DFT results

[r2SCAN meta-GGA] non-crystalline InGaZnO₄ formed by cooling at 270 kelvin per picosecond, O atom (neighbours Zn at 1.96 Å (which has 4 O), Zn at 1.98 Å (5 O), In at 2.08 Å (4 O), Zn at 2.13 Å (4 O); 3.28 Å from the defect) at an O vacancy (charge +1; the missing O was bonded to 2 In and 1 Ga; nearest metals In at 1.1 Å, In at 2.4 Å, Ga at 2.9 Å, Ga at 3.3 Å and Zn at 3.7 Å) (remark: a learned potential made the glass; the structure isn't a minimum in HSE06; this form is never the stable one in HSE06): atomic s spin population ρs in the PAW sphere = 0.006 electrons, p-projected spin density integrated over the atomic PAW sphere = 0.068 electrons
[r²SCAN ΔSCF on r²SCAN+rVV10 geometries] low-cristobalite SiO₂ (101) facet terminated by single silanols at 4.9/nm², Ga atom (bonded to 3 Cl, and to O of the surface) of intact adsorbed GaCl3, θ = 0.61 nm⁻² (remark: its lab check passed, but had no case like this; its calibration, in a metal, may not carry over): EB(Ga 2p3/2) (adsorbate-free surface E_vac = 0, calibrated to one experimental line) = 1124.60 eV